At the hybrid DFT (HSE06) level, chalcopyrite zinc tin arsenide shows a p-type Fermi surface complexity factor calculated with the HSE06 hybrid functional of 1.7, a HSE06 hole effective mass along the lightest direction of 0.37 m_e, a HSE06-calculated hole mass m_h along the highest-mass direction of 0.37 m_e, a HSE06 minimum direct VB1–VB2 splitting near the VBM of 0.01 eV, an assured p-type complexity factor at the HSE06 level of 1.7 and an assured hole density-of-states effective mass (HSE06) of 0.53 m_e.
At the hybrid DFT (HSE06) level, orthorhombic lead zirconate (space group Amm2) shows a p-type Fermi surface complexity factor calculated with the HSE06 hybrid functional of 1.1, a HSE06 hole effective mass along the lightest direction of 0.38 m_e, a HSE06-calculated hole mass m_h along the highest-mass direction of 1.02 m_e, a HSE06 minimum direct VB1–VB2 splitting near the VBM of 1.05 eV, an assured p-type complexity factor at the HSE06 level of 1.1 and an assured hole density-of-states effective mass (HSE06) of 0.67 m_e.
According to hybrid DFT (HSE06), trigonal K2SnAs2S6 (space group P-3) has a p-type Fermi surface complexity factor calculated with the HSE06 hybrid functional of 5.3, a HSE06 hole effective mass along the lightest direction of 1.67 m_e, a HSE06-calculated hole mass m_h along the highest-mass direction of 6.87 m_e, a HSE06 minimum direct VB1–VB2 splitting near the VBM of 0.13 eV, an assured p-type complexity factor at the HSE06 level of 5.3 and an assured hole density-of-states effective mass (HSE06) of 6.76 m_e.
According to hybrid DFT (HSE06), spinel magnesium orthogermanate has a p-type Fermi surface complexity factor calculated with the HSE06 hybrid functional of 2.9, a HSE06 hole effective mass along the lightest direction of 2.68 m_e, a HSE06-calculated hole mass m_h along the highest-mass direction of 2.68 m_e, a HSE06 minimum direct VB1–VB2 splitting near the VBM of 0.00 eV, an assured p-type complexity factor at the HSE06 level of 2.7 and an assured hole density-of-states effective mass (HSE06) of 4.63 m_e.
At the hybrid DFT (HSE06) level, K2NiF4-type Ba2ZrS4 shows a p-type Fermi surface complexity factor calculated with the HSE06 hybrid functional of 3.1, a HSE06 hole effective mass along the lightest direction of 0.55 m_e, a HSE06-calculated hole mass m_h along the highest-mass direction of 1.60 m_e, a HSE06 minimum direct VB1–VB2 splitting near the VBM of 0.02 eV, an assured p-type complexity factor at the HSE06 level of 3.0 and an assured hole density-of-states effective mass (HSE06) of 2.03 m_e.
According to hybrid DFT (HSE06), rhombohedral ZnAlSbTe (space group R3m) has a p-type Fermi surface complexity factor calculated with the HSE06 hybrid functional of 1.1, a HSE06 hole effective mass along the lightest direction of 0.30 m_e, a HSE06-calculated hole mass m_h along the highest-mass direction of 0.81 m_e, a HSE06 minimum direct VB1–VB2 splitting near the VBM of 0.06 eV, an assured p-type complexity factor at the HSE06 level of 1.1 and an assured hole density-of-states effective mass (HSE06) of 0.40 m_e.
According to hybrid DFT (HSE06), tetragonal BeHgGe2P4 (space group I-4) has a p-type Fermi surface complexity factor calculated with the HSE06 hybrid functional of 0.9, a HSE06 hole effective mass along the lightest direction of 0.37 m_e, a HSE06-calculated hole mass m_h along the highest-mass direction of 0.41 m_e, a HSE06 minimum direct VB1–VB2 splitting near the VBM of 0.09 eV, an assured p-type complexity factor at the HSE06 level of 0.9 and an assured hole density-of-states effective mass (HSE06) of 0.37 m_e.
According to hybrid DFT (HSE06), AgGaTe2 (space group I-42d) has a p-type Fermi surface complexity factor calculated with the HSE06 hybrid functional of 0.9, a HSE06 hole effective mass along the lightest direction of 0.24 m_e, a HSE06-calculated hole mass m_h along the highest-mass direction of 0.50 m_e, a HSE06 minimum direct VB1–VB2 splitting near the VBM of 0.12 eV, an assured p-type complexity factor at the HSE06 level of 0.9 and an assured hole density-of-states effective mass (HSE06) of 0.34 m_e.
At the hybrid DFT (HSE06) level, tetragonal ordered PbZr0.5Ti0.5O3 (space group I4mm) shows a p-type Fermi surface complexity factor calculated with the HSE06 hybrid functional of 2.2, a HSE06 hole effective mass along the lightest direction of 0.46 m_e, a HSE06-calculated hole mass m_h along the highest-mass direction of 1.00 m_e, a HSE06 minimum direct VB1–VB2 splitting near the VBM of 0.70 eV, an assured p-type complexity factor at the HSE06 level of 2.2 and an assured hole density-of-states effective mass (HSE06) of 0.96 m_e.
At the hybrid DFT (HSE06) level, AgIn3As2S2 (space group P-4m2) shows a p-type Fermi surface complexity factor calculated with the HSE06 hybrid functional of 0.7, a HSE06 hole effective mass along the lightest direction of 0.54 m_e, a HSE06-calculated hole mass m_h along the highest-mass direction of 0.98 m_e, a HSE06 minimum direct VB1–VB2 splitting near the VBM of 0.08 eV, an assured p-type complexity factor at the HSE06 level of 0.7 and an assured hole density-of-states effective mass (HSE06) of 0.51 m_e.
According to hybrid DFT (HSE06), MgBe2P2 (space group P-3m1) has a p-type Fermi surface complexity factor calculated with the HSE06 hybrid functional of 1.1, a HSE06 hole effective mass along the lightest direction of 0.54 m_e, a HSE06-calculated hole mass m_h along the highest-mass direction of 1.25 m_e, a HSE06 minimum direct VB1–VB2 splitting near the VBM of 0.04 eV, an assured p-type complexity factor at the HSE06 level of 1.1 and an assured hole density-of-states effective mass (HSE06) of 0.70 m_e.
According to hybrid DFT (HSE06), boron oxide-II has a p-type Fermi surface complexity factor calculated with the HSE06 hybrid functional of 3.7, a HSE06 hole effective mass along the lightest direction of 2.17 m_e, a HSE06-calculated hole mass m_h along the highest-mass direction of 4.28 m_e, a HSE06 minimum direct VB1–VB2 splitting near the VBM of 0.00 eV, an assured p-type complexity factor at the HSE06 level of 3.7 and an assured hole density-of-states effective mass (HSE06) of 5.65 m_e.
According to hybrid DFT (HSE06), rhombohedral CaCdO2 (space group R-3m) has a p-type Fermi surface complexity factor calculated with the HSE06 hybrid functional of 3.6, a HSE06 hole effective mass along the lightest direction of 0.84 m_e, a HSE06-calculated hole mass m_h along the highest-mass direction of 1.61 m_e, a HSE06 minimum direct VB1–VB2 splitting near the VBM of 0.00 eV, an assured p-type complexity factor at the HSE06 level of 3.6 and an assured hole density-of-states effective mass (HSE06) of 2.37 m_e.
According to hybrid DFT (HSE06), monoclinic Ga8O5(BO4)(BO3)3 (space group Cm) has a p-type Fermi surface complexity factor calculated with the HSE06 hybrid functional of 0.3, a HSE06 hole effective mass along the lightest direction of 14.62 m_e, a HSE06 minimum direct VB1–VB2 splitting near the VBM of 0.45 eV, an assured p-type complexity factor at the HSE06 level of 0.3 and an assured hole density-of-states effective mass (HSE06) of 8.68 m_e.
At the hybrid DFT (HSE06) level, CoPSe (space group Pbca) shows a p-type Fermi surface complexity factor calculated with the HSE06 hybrid functional of 4.0, a HSE06 hole effective mass along the lightest direction of 0.35 m_e, a HSE06-calculated hole mass m_h along the highest-mass direction of 0.71 m_e, a HSE06 minimum direct VB1–VB2 splitting near the VBM of 0.10 eV, an assured p-type complexity factor at the HSE06 level of 4.0 and an assured hole density-of-states effective mass (HSE06) of 1.14 m_e.
At the hybrid DFT (HSE06) level, orthorhombic silver(III) oxide (space group Fdd2) shows a p-type Fermi surface complexity factor calculated with the HSE06 hybrid functional of 1.0, a HSE06 hole effective mass along the lightest direction of 1.60 m_e, a HSE06-calculated hole mass m_h along the highest-mass direction of 3.54 m_e, a HSE06 minimum direct VB1–VB2 splitting near the VBM of 0.09 eV, an assured p-type complexity factor at the HSE06 level of 1.0 and an assured hole density-of-states effective mass (HSE06) of 2.01 m_e.